At the WC level, a freestanding sheet of TaSe2 (in-plane uniaxial ε = +1%, ⊥ shortest lattice translation) shows a work function φ of 5.44 eV.
According to GGA-PBE, a freestanding sheet of TiSSe (remark: doubtful) has a work function φ of 5.44 eV.
According to RPBE, a freestanding sheet of FeMnBr4 has a work function φ of 4.85 eV.
At the GGA-PBEsol level, a freestanding sheet of W2NbS6 (uniaxial ε = -1.2% along the shortest lattice translation) shows a work function φ of 5.76 eV.
According to LDA+SOC, a sheet of NbMoSe4 has a work function φ of 5.76 eV.
At the GGA-PBE level, a freestanding sheet of MoCoS2Se2 (ΔL/L0 = +3% along the in-plane direction orthogonal to a shortest lattice vector, other dimensions clamped) shows a work function φ of 4.92 eV.
At the LAK level, a sheet of ZrSnS2Se2 shows a work function φ of 6.15 eV.
At the PBE+D3 level, a freestanding sheet of CuTe (biaxial strain ε∥ = +1.5%) shows a work function φ of 4.47 eV.
At the GGA-PBE level, a freestanding sheet of ReMoSe4 shows a work function φ of 4.30 eV.
At the PBE+SOC level, a sheet of MoReS4 (+1% uniaxial strain in its plane, at right angles to a shortest lattice vector, other dimensions held) shows a work function φ of 4.55 eV.
According to GGA-PBE, a sheet of ZrSnSe4 (on the lattice of TiSnSe4) has a work function φ of 5.70 eV.
According to GGA-PBE, a sheet of NbWS3Se (remark: doubtful) has a work function φ of 5.86 eV.
According to GGA-PBEsol, a freestanding sheet of WTaS2Se2 (in-plane uniaxial ε = +0.8%, ⊥ shortest lattice translation) (remark: doubtful) has a work function φ of 5.61 eV.
According to r²SCAN, a sheet of MoTe2 has a work function φ of 4.54 eV.
According to GGA-PBEsol, a freestanding sheet of TaS2 (biaxial strain ε∥ = +2%) has a work function φ of 6.03 eV.
At the rev-vdW-DF2 level, a freestanding sheet of VHfS3Se (remark: doubtful) shows a work function φ of 5.58 eV.
At the GGA-PBE level, a freestanding sheet of NiCoBr4 shows a work function φ of 5.94 eV.
According to r²SCAN, a freestanding sheet of IrO2 (biaxial strain ε∥ = +1%) has a work function φ of 6.67 eV.
According to r²SCAN, a freestanding sheet of NiSe (biaxial strain ε∥ = +4%) has a work function φ of 4.81 eV.
At the r²SCAN level, a freestanding sheet of VWNbS6 (remark: doubtful) shows a work function φ of 5.90 eV.
According to PBE+D3(BJ), a freestanding sheet of CuSnO2 (ΔL/L0 = +2.4% along the in-plane direction orthogonal to a shortest lattice vector, other dimensions clamped) (remark: doubtful) has a work function φ of 5.21 eV.
At the DFT-LDA level, a freestanding sheet of VS2 (biaxial strain ε∥ = +1.6%) shows a work function φ of 5.69 eV.
At the HSE level, a sheet of ZrSnSe2Te2 (remark: doubtful: this k-mesh is coarse for a metal) shows a work function φ of 5.34 eV.
According to GGA-PBE, a freestanding sheet of NbSeS (remark: doubtful) has a work function φ of 5.72 eV.
At the GGA-PBE level, a freestanding sheet of HfMoS4 shows a work function φ of 6.18 eV.
At the WC level, a freestanding sheet of TaZrMoTe6 shows a work function φ of 4.73 eV.
At the r²SCAN level, a sheet of GeIn2Te4 (+1.5% biaxial strain in its plane) shows a work function φ of 5.36 eV.
According to GGA-PBEsol, a freestanding sheet of ordered Ta0.5Nb0.5Te2 has a work function φ of 4.99 eV.
According to WC, a sheet of SnHfS2Se2 has a work function φ of 6.06 eV.
According to r²SCAN, a freestanding sheet of MoHfSe4 (same cell size and shape as VMoSe4) has a work function φ of 5.71 eV.
According to TPSS, a freestanding sheet of C has a work function φ of 4.14 eV.
According to DFT-LDA, a freestanding sheet of ZrSeTe has a work function φ of 5.13 eV.